DFT results

According to RPBE//r2SCAN+rVV10, Si(100) slab with Cl surface coverage of 8.5 atoms per square nanometre, built from the bare p(2×2) surface with buckled dimers (1.18 nm² slab cell) (remark: a rebuilt layer, which a real surface needn't reach; r2SCAN+rVV10 missed its lab check on level shifts) has an E_vac(modified) − E_vac(unmodified), each relative to the potential deep in the slab of 0.64 eV.
According to rev-vdW-DF2//r2SCAN+rVV10, initially clean amorphous Al2O3 with 2.7 O atoms per nm² each replaced by 2 Cl (1.11 nm² slab cell) (remark: a rebuilt layer, which a real surface needn't reach; one patch of a glass that a learned potential made) has an E_vac(modified) − E_vac(unmodified), each relative to the potential deep in the slab of 0.68 eV.
At the HSE06//r2SCAN+rVV10 level, initially bare monoclinic HfO2(-111), after adsorbing 10.7 HBr per nm² (1.31 nm² cell) (remark: a rebuilt layer, which a real surface needn't reach) shows an E_vac(modified) − E_vac(unmodified), each relative to the potential deep in the slab of 1.35 eV.
According to r2SCAN+rVV10, rearranged, initially bare β-Si3N4(0001) with 0.7 N/nm² each replaced by 3 Cl (1.50 nm² slab cell) (remark: a rebuilt layer, which a real surface needn't reach) has an E_vac(modified) − E_vac(unmodified), each relative to the potential deep in the slab of 0.17 eV.